- GeSO (Cm): DFT-LDA (remark: doubtful: it includes the strain energy of another functional's geometry) energy of mixing ΔE_mix (reference states: GeS₂ and GeO₂, both in space group P63mc) 99.07 meV/atom